cubic Hf6Fe16Si7 in Fm-3m, No. 225 | r2SCAN | shear modulus: 69.4 GPa | Young's modulus: 182 GPa | Poisson ratio: 0.31 | density: 9.30 g/cm³ | hydrostatic bulk modulus: 160 GPa | universal anisotropy index: 0.00
La2Zn3Al6 in P-62m | r2SCAN | shear modulus: 63.9 GPa | Young's modulus: 150 GPa | Poisson ratio: 0.18 | density: 4.75 g/cm³ | hydrostatic bulk modulus: 77.1 GPa | universal anisotropy index: 0.03
hexagonal ZnIn2S4 in P-3m1 | r²SCAN+rVV10 | shear modulus: 16.4 GPa | Young's modulus: 43.1 GPa | Poisson ratio: 0.32 | density: 4.34 g/cm³ | hydrostatic bulk modulus: 33.6 GPa | universal anisotropy index: 3.0; vs lab value: ZnIn2S4 ((III)a layered polytype, R3m): density = 4.38 g/cm³
orthorhombic Pt2ZrGe in Cmcm, No. 63 | r2SCAN | shear modulus: 65.0 GPa | Young's modulus: 175 GPa | Poisson ratio: 0.35 | density: 13.7 g/cm³ | hydrostatic bulk modulus: 193 GPa | universal anisotropy index: 0.42
tetragonal Zr5Ru4In in P4/mmm, No. 123 | r2SCAN | shear modulus: 68.8 GPa | Young's modulus: 180 GPa | Poisson ratio: 0.30 | density: 8.84 g/cm³ | hydrostatic bulk modulus: 149 GPa | universal anisotropy index: 0.72
rhombohedral SrY(BO3)2 in R-3, No. 148 | r2SCAN | shear modulus: 33.8 GPa | Young's modulus: 90.2 GPa | Poisson ratio: 0.33 | density: 3.67 g/cm³ | hydrostatic bulk modulus: 86.4 GPa | universal anisotropy index: 1.6
NiTe4O12 in P1 | r²SCAN+U | shear modulus: 75.0 GPa | Young's modulus: 182 GPa | Poisson ratio: 0.21 | density: 6.06 g/cm³ | hydrostatic bulk modulus: 103 GPa | universal anisotropy index: 1.1
hexagonal LaPd2Ga3 in P6/mmm, No. 191 | r2SCAN | shear modulus: 50.3 GPa | Young's modulus: 131 GPa | Poisson ratio: 0.31 | density: 8.47 g/cm³ | hydrostatic bulk modulus: 112 GPa | universal anisotropy index: 0.03